DFT results

Task: estimate the rev-vdW-DF2 result for Co(CO)2(NO) on Co/Si-terminated CoSi2(110).
Answer: d(N–O) in the adsorbate 1.16 Å